Calculated properties

We ran rMS-RPBEl on BrIrTe in C2/m and found that its harmonic average of the effective mass of holes over crystal directions is 0.846 m_0.
When Al$_2$As$_2$InSb in Cm is calculated with PBEsol, the harmonic average of the effective mass of holes over crystal directions is 0.138 m_0, the arithmetic mean of the Voigt and Reuss shear moduli is 31.35 GPa, the Hill-averaged Young's modulus is 80.11 GPa, the Voigt-Reuss-Hill Poisson ratio ν$_{VRH}$ is 0.278 and the empirically estimated Vickers hardness is 4.734 GPa.
When Ag$_3$KS$_2$Se$_2$Zr in Cmm2 ((001)-plane biaxial strain: +1%) is calculated with GLLB-SC, the harmonic average of the effective mass of holes over crystal directions is 0.887 m_0.
When barium zincate in P3$_1$21 ((10$\bar{1}$0)-plane biaxial strain: -1.6%) is calculated with optB88-vdW (remark: doubtful), the harmonic average of the effective mass of holes over crystal directions is 2.708 m_0.
When C$_2$H$_6$Br$_5$SeTa in Cmc2$_1$ (ε$_{biax}$ = +1.6% in the (100) plane, all other strains zero) is calculated with mBEEF, the harmonic average of the effective mass of holes over crystal directions is 3.113 m_0.
We ran PBEsol on AlLaO$_5$Ti in C2/c (remark: doubtful) and found that its harmonic average of the effective mass of holes over crystal directions is 3.341 m_0.
We ran LAK on Sr3MgFe2O9 in P-3m1 and found that its harmonic average of the effective mass of holes over crystal directions is 1.249 m_0 and its largest on-site spin moment is 2.611 Bohr magnetons.
When MgAg2F8 in I422 is calculated with PBEsol (remark: doubtful), the harmonic average of the effective mass of holes over crystal directions is 2.256 m_0.
When CaH$_6$OsSr in F$\bar{4}$3m is calculated with HSE06 (remark: doubtful), the harmonic average of the effective mass of holes over crystal directions is 6.575 m_0.
We ran PBEsol on Al$_4$As$_4$GaSb in Imm2 ((001)-plane biaxial strain: -1.5%) (remark: doubtful) and found that its harmonic average of the effective mass of holes over crystal directions is 0.212 m_0.
When C$_4$H$_{20}$Cl$_6$Ir$_2$O$_6$ in P$\bar{1}$ (ε$_{biax}$ = +1.6% in the (001) plane, all other strains zero) is calculated with r²SCAN+D3(BJ)-ATM (remark: doubtful), the harmonic average of the effective mass of holes over crystal directions is 8.138 m_0.
When CdI$_3$ in C2 is calculated with r2SCAN, the harmonic average of the effective mass of holes over crystal directions is 1.482 m_0 and the median optical excitation energy is 5.332 eV.
When H$_6$KMnNa in P4/nmm is calculated with PBEsol (remark: doubtful), the harmonic average of the effective mass of holes over crystal directions is 2.063 m_0.
We ran r2SCAN on MgCd4SeTe4 in R3m and found that its harmonic average of the effective mass of holes over crystal directions is 0.283 m_0.
We ran PBEsol+D3 on indium sulfide in Cc and found that its harmonic average of the effective mass of holes over crystal directions is 1.034 m_0.
When demicheleite-(I) (bismuth sulfoiodide) is calculated with PBEsol+D3(BJ), the harmonic average of the effective mass of holes over crystal directions is 0.934 m_0.